Computed values

normal-density amorphous SiO2 generated by bond switching, reaction Si-O + H2 → Si-H + H-O of one molecule with one Si-O bond, at the transition state of one 1.64-Å bond, selected as giving a low product energy, whose attacked Si carries 4 O and whose leaving O carries 2 Si set at 143° to the bond; r²SCAN+rVV10 (remark: the glass is a bond-switching model); ν_imag (rest of the glass frozen): 1078 cm⁻¹; r(Si_attacked–O_leaving): 1.93 Å; distance between the attacked Si and the attacking H of the molecule: 1.65 Å; distance between the molecule's attacking and transferred hydrogen atoms: 1.06 Å; O···H distance (leaving atom to transferred atom): 1.17 Å
hydrogenated amorphous carbon (a-C:H) with 36% H (modelled as C96H54), reaction C=C + HBr → C(Br)-CH of one molecule with one C=C bond, at one 1.34 Å bond picked for a low transition state, with the attacked C bonded to 3 C, and the double bond's other C to 1 H and 2 C at angles of 119° and 126° to the bond, at the transition state; r²SCAN+rVV10 (remark: the glass is a bond-switching model); ν_imag (rest of the glass frozen): 466 cm⁻¹; distance from the attacked C to the double bond's other C: 1.44 Å; distance of the molecule's bromine atom from the attacked carbon atom: 3.04 Å; distance between the attacking molecule's bromine and the transferring hydrogen: 2.13 Å; distance from the double bond's other C to the transferred H: 1.14 Å
organosilicate glass (SiCOH) with CH3/Si = 1/3 (Si30C10O55H30 model), reaction Si-O + CH3OH → Si-OCH3 + H-O of one molecule with one Si-O bond, at one 1.63 Å bond picked for a low product, with the attacked Si bonded to 3 O and 1 C, and the leaving O to 2 Si at an angle of 151° to the bond, at the transition state; r²SCAN+rVV10 (remark: the glass is a bond-switching model); ν_imag (rest of the glass frozen): 210 cm⁻¹; r(Si_attacked–O_leaving): 2.03 Å; distance of the molecule's oxygen atom from the attacked silicon atom: 1.82 Å; distance between the attacking molecule's oxygen and the transferring hydrogen: 1.06 Å; O···H distance (leaving atom to transferred atom): 1.42 Å
amorphous Hf2Si2O5N2, reaction Si-O + HBr → Si-Br + H-O of one molecule with one Si-O bond, at one 1.61 Å bond picked for a low transition state, with the attacked Si bonded to 3 O and 1 N, and the leaving O to 2 Si at an angle of 176° to the bond, at the transition state; r²SCAN+rVV10 (remark: a learned potential made the glass; the attacked bond doesn't fully break); ν_imag (rest of the glass frozen): 464 cm⁻¹; r(Si_attacked–O_leaving): 1.73 Å; distance of the molecule's bromine atom from the attacked silicon atom: 2.80 Å; distance between the attacking molecule's bromine and the transferring hydrogen: 1.72 Å; O···H distance (leaving atom to transferred atom): 1.22 Å
a-Si4O5N2, reaction Si-O + H2 → Si-H + H-O of one molecule with one Si-O bond, at the TS for a typical Si–O bond with length 1.65 Å and Si–O–Si angle 139°, attacked Si having 2 O and 2 N neighbors, leaving O having 2 Si; r²SCAN+rVV10 (remark: a learned potential made the glass; the highest of 2 saddles); ν_imag (rest of the glass frozen): 488 cm⁻¹; r(Si_attacked–O_leaving): 1.89 Å; distance between the attacked Si and the attacking H of the molecule: 1.66 Å; distance between the molecule's attacking and transferred hydrogen atoms: 1.26 Å; O···H distance (leaving atom to transferred atom): 1.07 Å
amorphous SiO_x (x = 1.75) in a supercell of composition Si40O70, reaction Si-Si + HCl → Si-Cl + H-Si of one molecule with one Si-Si bond, at one 2.35 Å bond picked for a low transition state, with the attacked Si bonded to 3 O and 1 Si, and the leaving Si to 3 O and 1 Si at angles of 105°, 112° and 116° to the bond, at the transition state; r²SCAN+rVV10 (remark: the glass is a bond-switching model; other bonds change too); ν_imag (rest of the glass frozen): 713 cm⁻¹; Si(attacked)–Si(leaving) distance: 2.64 Å; distance of the molecule's chlorine atom from the attacked silicon atom: 2.82 Å; distance between the attacking molecule's chlorine and the transferring hydrogen: 1.81 Å; Si···H distance (leaving atom to transferred atom): 1.76 Å
H-free amorphous silicon oxycarbide with 9 at.% C (Si42C10O64 model), reaction Si-C + CH3OH → Si-OCH3 + H-C of one molecule with one Si-C bond, at one 2.05 Å bond picked for a low transition state, with the attacked Si bonded to 2 O and 2 C, and the leaving C to 4 Si at angles of 100°, 101° and 113° to the bond, at the transition state; r²SCAN+rVV10 (remark: the glass is a bond-switching model); ν_imag (rest of the glass frozen): 97 cm⁻¹; r(Si_attacked–C_leaving): 3.06 Å; distance of the molecule's oxygen atom from the attacked silicon atom: 1.79 Å; distance between the attacking molecule's oxygen and the transferring hydrogen: 1.03 Å; C···H distance (leaving atom to transferred atom): 1.77 Å
a-SrTiO3, reaction Sr-O + H2 → Sr-H + H-O of one molecule with one Sr-O bond, at one 2.55 Å bond picked for a low transition state, with the attacked Sr bonded to 8 O, and the leaving O to 2 Ti and 2 Sr at angles of 99°, 118° and 155° to the bond, at the transition state; r²SCAN+rVV10 (remark: a learned potential made the glass; other bonds change too; reducing the cations instead may be far more favourable; the attacked bond doesn't fully break); ν_imag (rest of the glass frozen): 280 cm⁻¹; r(Sr_attacked–O_leaving): 2.86 Å; distance between the attacked Sr and the attacking H of the molecule: 2.49 Å; distance between the molecule's attacking and transferred hydrogen atoms: 0.95 Å; O···H distance (leaving atom to transferred atom): 1.28 Å
PSG with a 1:8 P:Si atomic ratio (modeled as Si32P4O74), reaction P=O + H2 → P(H)-OH of one molecule with one P=O bond, at one 1.45 Å bond picked for a low transition state, with the attacked P bonded to 4 O, and the double bond's O to 1 P, at the transition state; r²SCAN+rVV10 (remark: the glass is a bond-switching model; other bonds change too; the highest of 2 saddles; a higher saddle may lie on the way); ν_imag (rest of the glass frozen): 322 cm⁻¹; distance from the attacked P to the double bond's O: 1.51 Å; distance between the attacked P and the attacking H of the molecule: 2.52 Å; distance between the molecule's attacking and transferred hydrogen atoms: 1.03 Å; r(O···H), double-bond O to transferred H: 1.18 Å
boron-doped amorphous silica (4 B per 15 Si, Si30B8O72 supercell), reaction B-O + HCl → B-Cl + H-O of one molecule with one B-O bond, one B–O site (1.37 Å) chosen for a low transition state, B attacked and bonded to 3 O, O leaving and bonded to 1 B and 1 Si at 130° to the bond, at the saddle point of the reaction; r²SCAN+rVV10 (remark: the glass is a bond-switching model; the attacked bond doesn't fully break); ν_imag (rest of the glass frozen): 462 cm⁻¹; r(B_attacked–O_leaving): 1.51 Å; distance of the molecule's chlorine atom from the attacked boron atom: 2.36 Å; distance between the attacking molecule's chlorine and the transferring hydrogen: 1.72 Å; O···H distance (leaving atom to transferred atom): 1.09 Å
a-As2Se3, reaction As-As + H2 → As-H + H-As of one molecule with one As-As bond, at one 2.51 Å bond picked for a low transition state and as typical, with the attacked As bonded to 1 Se and 2 As, and the leaving As to 2 Se and 1 As at angles of 89° and 107° to the bond, at the transition state; r²SCAN+rVV10 (remark: a learned potential made the glass; other bonds change too); ν_imag (rest of the glass frozen): 286 cm⁻¹; As(attacked)–As(leaving) distance: 2.51 Å; distance between the attacked As and the attacking H of the molecule: 2.84 Å; distance between the molecule's attacking and transferred hydrogen atoms: 1.23 Å; As···H distance (leaving atom to transferred atom): 1.64 Å
porous organosilicate glass (SiCOH) with a CH3:Si ratio of 2:3 (Si27C18O45H54 model), reaction Si-CH3 + HBr → Si-Br + CH4 of one molecule with one Si-CH3 bond, saddle-point configuration for scission of one 1.84 Å bond selected as typical, 3 O and 1 C on the attacked Si, 3 H and 1 Si on the outgoing C, whose other bonds start at 110°, 111° and 111° to it; r²SCAN+rVV10 (remark: the glass is a bond-switching model); ν_imag (rest of the glass frozen): 205 cm⁻¹; r(Si_attacked–C_leaving): 2.23 Å; distance of the molecule's bromine atom from the attacked silicon atom: 2.91 Å; distance between the attacking molecule's bromine and the transferring hydrogen: 2.07 Å; C···H distance (leaving atom to transferred atom): 1.19 Å